Task: estimate the DFT-PBEsol result for LiCd5O3F5 (space group R3m) (+0.5% biaxial strain in the (0001) plane).
Answer: lattice strain Δd/d<sub>0</sub> of the (0001) planes -0.555 %

Q: What does PBE+D3(BJ) give for 1T-HfS<sub>2</sub> (space group P-3m1, no. 164) ((0001)-plane biaxial strain: -1.5%)?
A: The lattice strain Δd/d<sub>0</sub> of the (0001) planes is 0.557 %.

Task: estimate the DFT-PBEsol result for GeSi<sub>7</sub> (space group R3, no. 146) ((0001)-plane biaxial strain: -4.5%).
Answer: lattice strain Δd/d<sub>0</sub> of the (0001) planes 2.897 %

Q: What does DFT-PBEsol give for SnPbSeTe (space group R3m, no. 160) ((0001)-plane biaxial strain: -2.4%)?
A: The lattice strain Δd/d<sub>0</sub> of the (0001) planes is 2.589 %.

Task: estimate the DFT-r2SCAN result for Al<sub>2</sub>Ni (space group P-3m1, no. 164) ((0001)-plane biaxial strain: +1.5%).
Answer: lattice strain Δd/d<sub>0</sub> of the (0001) planes -0.510 %

Q: What does DFT-PBEsol give for GeSi<sub>3</sub>C<sub>4</sub> (space group P3m1, no. 156) ((0001)-plane biaxial strain: -1%)?
A: The lattice strain Δd/d<sub>0</sub> of the (0001) planes is 0.228 %.

Task: estimate the PBE+D3(BJ) result for δ-Sb<sub>2</sub>Te ((0001)-plane biaxial strain: -0.5%).
Answer: lattice strain Δd/d<sub>0</sub> of the (0001) planes 0.550 %

Q: What does DFT-PBEsol give for Ni<sub>2</sub>PAs (space group P-6m2, no. 187) ((0001)-plane biaxial strain: +1%)?
A: The lattice strain Δd/d<sub>0</sub> of the (0001) planes is -0.887 %.

Task: estimate the DFT-PBEsol result for TiSiC<sub>2</sub> (space group P3m1, no. 156) ((0001)-plane biaxial strain: -0.8%).
Answer: lattice strain Δd/d<sub>0</sub> of the (0001) planes 0.675 %

Q: What does DFT-PBEsol give for In6WO12 (space group R-3) (-0.75% biaxial strain in the (0001) plane)?
A: The lattice strain Δd/d<sub>0</sub> of the (0001) planes is 0.684 %.

Task: estimate the DFT-PBEsol result for WRu<sub>3</sub>O<sub>8</sub> (space group R-3, no. 148) ((0001)-plane biaxial strain: +1.6%).
Answer: lattice strain Δd/d<sub>0</sub> of the (0001) planes -1.632 %

Task: estimate the PBE+D3(BJ) result for V<sub>2</sub>Mo<sub>2</sub>S<sub>7</sub>Te (space group P3m1, no. 156) ((0001)-plane biaxial strain: -2%).
Answer: lattice strain Δd/d<sub>0</sub> of the (0001) planes 0.784 %

Q: What does DFT-r2SCAN give for Ge<sub>3</sub>Si (space group P3m1, no. 156) ((0001)-plane biaxial strain: -0.75%)?
A: The lattice strain Δd/d<sub>0</sub> of the (0001) planes is 0.208 %.

Q: What does DFT-PBE give for NbVCSi (space group R3m, no. 160) ((0001)-plane biaxial strain: -1.5%)?
A: The lattice strain Δd/d<sub>0</sub> of the (0001) planes is 1.529 %.

Q: What does DFT-PBE give for Ga<sub>3</sub>B<sub>2</sub>As<sub>4</sub>Sb (space group R3m, no. 160) ((0001)-plane biaxial strain: +1%)?
A: The lattice strain Δd/d<sub>0</sub> of the (0001) planes is -0.363 %.

Q: What does DFT-PBEsol give for AlInSb<sub>2</sub> (space group P3m1, no. 156) ((0001)-plane biaxial strain: -1.5%)?
A: The lattice strain Δd/d<sub>0</sub> of the (0001) planes is 0.905 %.

Q: What does DFT-PBE give for CdHgZnS3 (space group P3m1) (+2% biaxial strain in the (0001) plane)?
A: The lattice strain Δd/d<sub>0</sub> of the (0001) planes is -1.464 %.

Task: estimate the PBE+D3(BJ) result for Mo3TaS6Se2 (space group P3m1) (-4.5% biaxial strain in the (0001) plane).
Answer: lattice strain Δd/d<sub>0</sub> of the (0001) planes 1.556 %

Q: What does DFT-PBEsol give for Zn<sub>2</sub>MgO<sub>3</sub> (space group P3m1, no. 156) ((0001)-plane biaxial strain: -2%)?
A: The lattice strain Δd/d<sub>0</sub> of the (0001) planes is 2.055 %.

Task: estimate the DFT-PBEsol result for Al<sub>2</sub>LaGe<sub>2</sub> (space group P-3m1, no. 164) ((0001)-plane biaxial strain: +0.75%).
Answer: lattice strain Δd/d<sub>0</sub> of the (0001) planes -0.651 %

Task: estimate the rev-vdW-DF2 result for WMoSeSTe2 (space group P3m1) (+3% biaxial strain in the (0001) plane).
Answer: lattice strain Δd/d<sub>0</sub> of the (0001) planes -1.469 %

Q: What does DFT-r2SCAN give for Hf6O (space group P-31c) (-1% biaxial strain in the (0001) plane)?
A: The lattice strain Δd/d<sub>0</sub> of the (0001) planes is 0.562 %.

Q: What does DFT-PBE give for CoTe (space group P6<sub>3</sub>/mmc, no. 194) ((0001)-plane biaxial strain: +1.5%)?
A: The lattice strain Δd/d<sub>0</sub> of the (0001) planes is -1.111 %.

Task: estimate the DFT-PBE result for SiC (space group P3m1, no. 156) ((0001)-plane biaxial strain: -0.75%).
Answer: lattice strain Δd/d<sub>0</sub> of the (0001) planes 0.144 %

Q: What does DFT-PBEsol give for Hg4SeTe3 (space group R3m) (-4.5% biaxial strain in the (0001) plane)?
A: The lattice strain Δd/d<sub>0</sub> of the (0001) planes is 3.999 %.

Task: estimate the DFT-PBEsol result for Ge<sub>7</sub>Si<sub>3</sub> (space group R3m, no. 160) ((0001)-plane biaxial strain: +1.5%).
Answer: lattice strain Δd/d<sub>0</sub> of the (0001) planes -0.584 %

Q: What does DFT-PBE give for Mg2Cd4ZnS7 (space group R-3m) (-1% biaxial strain in the (0001) plane)?
A: The lattice strain Δd/d<sub>0</sub> of the (0001) planes is 0.741 %.

Q: What does DFT-PBEsol give for TaMn2 (space group P63/mmc) (-0.8% biaxial strain in the (0001) plane)?
A: The lattice strain Δd/d<sub>0</sub> of the (0001) planes is 0.779 %.

Task: estimate the DFT-PBEsol result for In5GaPAs5 (space group P3m1) (-0.75% biaxial strain in the (0001) plane).
Answer: lattice strain Δd/d<sub>0</sub> of the (0001) planes 0.447 %

Q: What does DFT-PBEsol give for HfLi<sub>8</sub>O<sub>6</sub> (space group R-3, no. 148) ((0001)-plane biaxial strain: +0.8%)?
A: The lattice strain Δd/d<sub>0</sub> of the (0001) planes is -0.467 %.

Q: What does r2SCAN+D3(BJ) give for GaInSe<sub>2</sub> (space group P-6m2, no. 187) ((0001)-plane biaxial strain: +0.8%)?
A: The lattice strain Δd/d<sub>0</sub> of the (0001) planes is -0.423 %.

Task: estimate the DFT-PBEsol result for hexagonal WN (space group P-6m2, no. 187) ((0001)-plane biaxial strain: +3%).
Answer: lattice strain Δd/d<sub>0</sub> of the (0001) planes -2.123 %